Al9 Nb2 Ti1 (Fmmm), under 10 GPa by r2SCAN (remark: without LO-TO splitting) => ω_max(Γ) 426 cm⁻¹
La2RuGaSb (P4/mmm) by PBEsol => density of states N(E) averaged over approximately EF ± 0.2 eV 0.484 states/eV per atom, isotropic shear modulus μ (Hill approximation) 31.21 GPa, VRH-averaged elastic modulus E 81.28 GPa, elastic stiffness c11 111.4 GPa, elastic stiffness c12 49.43 GPa, elastic stiffness c13 28.01 GPa
NbAgAu3 (Cm) by PET-OMat-S (machine-learned potential) => isotropic shear modulus μ (Hill approximation) 31.39 GPa, VRH-averaged elastic modulus E 87.45 GPa, max. Γ phonon freq. (computed cell) 163.9 cm⁻¹, formation energy referenced to the I4/m phases of NbAu4 and NbAg4 -31.97 meV atom⁻¹, polycrystalline Poisson's ratio ν (Hill average) 0.393, polycrystalline longitudinal sound velocity 3.469 km s⁻¹
GaTaO4 (Pnc2) by PBEsol => formation energy per atom -2.48 eV atom⁻¹
Ce1 P1 Pd1 (P6_3/mmc) by AM05 => density of states N(E) averaged over approximately EF ± 0.2 eV 2.845 states/eV per atom, spin polarization around the Fermi energy 75.26 %, maximum local spin moment 0.746 Bohr magnetons
Ag1 Be1 Na1 Se4 Si1 (I-4), -2.4% [110] uniaxial strain, lateral dimensions fixed by r2SCAN => strain energy per atom 2.989 meV atom⁻¹, uniaxial stress (+ tensile, − compressive) -1.759 GPa
C1 Ge1 Ta2 (R3m) by r2SCAN => formation energy per atom -0.53 eV atom⁻¹
Hg5 Te6 Zn1 (I222) by r2SCAN => Hg–neighbour distance averaged over the 4 closest atoms 2.929 Å
Co1 Mo1 Si1 (P-62m), in the unit cell of TiCoSi by AM05 (remark: doubtful: the average over energy may be far from the value at the Fermi level itself, and can even change the other way) => density of states N(E) averaged over approximately EF ± 0.2 eV 1.221 states/eV per atom
Cs2RbPF6 (Fm-3m) by r2SCAN => density ρ 4.088 g/cm3, average distance from each atom to its closest neighbor 2.319 Å, unit-cell edge length a 9.308 Å, ⟨dNN⟩ (P site, 6-fold coordination) 1.987 Å
Ba2 O1 Sb2 Zn2 (P6_3/mmc) by PBEsol => formation energy per atom -1.18 eV atom⁻¹
ZrPt2S2Te4 (P3m1), +0.75% biaxial strain in the (0001) plane by optB88-vdW => computed electronic band gap 0.00 eV
Br3 Cl1 N4 Th4 (I4mm) by PET-MAD-S 1.6 (machine-learned potential) => formation energy per atom -2.35 eV atom⁻¹
N2 Nb1 Ta1 (Fmmm) by HSE06 => V/N 12.6 Å3/atom
N1 Zr2 (Pnnm) by LDA => density of states N(E) averaged over approximately EF ± 0.2 eV 0.534 states/eV per atom
CdPbGeO4 (Pmc21), +1.6% biaxial strain in the (100) plane by HSE06 => strain energy per atom 3.101 meV atom⁻¹, mean in-plane stress σ∥ (positive = tensile) 2.183 GPa
Ga1 Mg1 Pt2 (P4/mmm) by RPA@r2SCAN (remark: doubtful: it includes the strain energy of another functional's geometry) => formation energy per atom -0.81 eV atom⁻¹
Bi2 Pb2 S1 Te4 (R3m) by r2SCAN+rVV10 => computed minimum direct band gap 0.431 eV
Ni4 Si3 Sn1 Y2 (Amm2) by PBEsol+DMFT => maximum long-time d-shell magnetic moment in the paramagnetic phase 0.061 Bohr magnetons, largest unscreened (instantaneous) d-shell local moment 0.971 Bohr magnetons, ratio of the quasiparticle effective mass to the band mass 1.166
Al2 As4 Ca3 (C2/c), (010) biaxial strain, ε = -1.2% by r2SCAN => strain energy per atom 2.615 meV atom⁻¹, mean in-plane stress σ∥ (positive = tensile) -1.488 GPa
CrC (Fm-3m), +0.8% biaxial strain in the (110) plane by PET-OMat-S (machine-learned potential) => strain energy per atom 2.027 meV atom⁻¹, mean in-plane stress σ∥ (positive = tensile) 4.692 GPa
Au1 Pt3 Zn4 (P4/mmm) by r2SCAN => ab-plane electron-phonon resistivity at 300 K 7.096 uOhm cm, c-axis electron-phonon resistivity at 300 K 5.612 uOhm cm, electron-phonon interaction constant lambda 0.339, electron mean free path at 300 K 22.31 nm
B1 Ca1 Co3 (Pm-3m) by r2SCAN => frequency of the lowest Γ-point optical mode (negative values denote imaginary frequencies) -77.72 cm⁻¹
As4 In7 P3 (R3m) by HSE06 => computed minimum direct band gap 0.645 eV, hole effective mass mh* harmonically averaged over directions 0.125 mₑ